With PET-OMat-S (machine-learned potential), we obtain for W$_{4}$Pd$_{5}$Pt$_{3}$ (C2) (remark: without LO-TO splitting) a highest Γ-point phonon frequency of 213 cm⁻¹.
Calculations on MgFeCl$_{6}$ (R$\bar{3}$) (collinear AFM, moments changing sign from one (10$\bar{1}$0) plane to the next) with SOGGA (remark: doubtful: it includes the strain energy of another functional's geometry) yield a total energy with respect to the ferromagnetically initialised solution of 15.73 meV per Fe atom.
With rVV10, we obtain for C4H4O2 (P21) (at 0.5 GPa) a calculated E$_{gap}$ of 3.35 eV.
Calculations on CaGa$_{2}$Se$_{2}$Te$_{2}$ (Cccm) with HSE (remark: without LO-TO splitting) yield a highest Γ-point phonon frequency of 271 cm⁻¹.
With GGA-PBEsol, we obtain for ZrSnSi$_{2}$O$_{8}$ (I$\bar{4}$) (biaxially strained by -1.5% in the (001) plane) a cell volume per atom of 9.7 Å³ per atom.
With GGA-PBEsol, we obtain for HfPd$_{9}$Ga$_{2}$ (P4/mmm) a lowest ω$_{opt}$(Γ) (< 0 if imaginary) of 68.31 cm⁻¹.
Calculations on CoCu3Pt4 (P4/mmm) with MACE-MPA-0 (machine-learned potential) yield a lowest ω$_{opt}$(Γ) (< 0 if imaginary) of 50.00 cm⁻¹.
Calculations on YTaGe (I4/mmm) with MS2 (remark: doubtful: it includes the strain energy of another functional's geometry) yield a ΔH$_{f}$ of -0.63 eV atom⁻¹.